Crystal; Symmetry; System; Functional; Remark; Result
monoclinic PbH4; C2/c; under 1 GPa; r2SCAN+rVV10; -; V/N 13 Å³/atom
tetragonal NbPt2Al5; I4/mmm; -; MACE-MPA-0 (machine-learned potential); -; heat of formation -0.7 eV per atom
orthorhombic C5H10CdN4O4S2; P212121; under 6 GPa; vdW-DF-cx; -; calculated energy band gap 3.8 eV
cubic MoCr4Al; F-43m; -; DFT-PBEsol; -; V/N 12 Å³/atom
Ru2Co3Ni; Pm; -; PET-OMat-S (machine-learned potential); -; bulk modulus B 191 GPa
tetragonal In3GaP4; I-42m; -; DFT-r2SCAN; -; V/N 24 Å³/atom
NbPt3; I4/mmm; -; DFT (LDA); -; "DOS within ~0.2 eV of EF 0.529 states/eV per atom; mean Fermi speed 4.565 10⁵ m/s"
tetragonal PtNi2Cu2Al5; P4mm; -; PET-OMat-S (machine-learned potential); -; "Hill shear modulus 35.72 GPa; Hill-averaged Young's modulus 98.89 GPa; elastic modulus C11 149.4 GPa; elastic modulus C12 133.0 GPa; elastic modulus C13 140.7 GPa; elastic modulus C33 161.9 GPa"
TiIrNi2Ge2; P4mm; -; DFT-HSE06; -; lowest ω_opt(Γ) (< 0 if imaginary) 34.12 cm⁻¹
orthorhombic Ag2CoGeSe4; Pmn21; -; PBEsol+DMFT; not the ground state; "max. long-lived d moment (PM state) 2.761 Bohr magnetons; largest instantaneous d-shell magnetic moment 2.827 Bohr magnetons"
tetragonal ScFeBC; P4/nmm; -; MACE-MPA-0 (machine-learned potential); -; lowest ω_opt(Γ) (< 0 if imaginary) 123.0 cm⁻¹
tetragonal Ta3Mo4; I4/mmm; -; DFT-HSE06; -; DOS within ~0.2 eV of EF 0.462 states/eV per atom